DFT results

Q: What does DFT-HSE06 give for a missing oxygen atom adjacent to a missing oxygen atom in monoclinic zirconium dioxide (P2_1/c) (charge -1, spin 1/2, on the O site with 4 Zr at a mean 2.21 Å and the O site with 4 Zr at a mean 2.21 Å, about Ci symmetry, nucleus: Zr with 6 O at 2.05 to 2.29 Å, 3.36 Å from the atom with the most spin, mean of 2 alike) (remark: hardly checked against measurements for such a metal; much of the isotropic part may be the PAW potential's error; the isotropic part is numerically unsure by about 3 MHz; the orbital term is left out, and may be large; the isotropic part lacks core polarization)?
A: The isotropic ⁹¹Zr hyperfine coupling a is 16.0 MHz.

Q: What does DFT-HSE06 give for a missing zirconium atom in ordered Hf0.5Zr0.5O2 (Pc) (polar orthorhombic phase, Hf and Zr in alternate (001) planes, charge -3, spin 1/2, about C1 symmetry, nucleus: Zr with 7 O at 2.01 to 2.28 Å, 2.13 Å from the atom with the most spin) (remark: this charge is never the stable one; the isotropic part is numerically unsure by about 3 MHz; the isotropic part lacks core polarization)?
A: The isotropic ⁹¹Zr hyperfine coupling a is 11.4 MHz.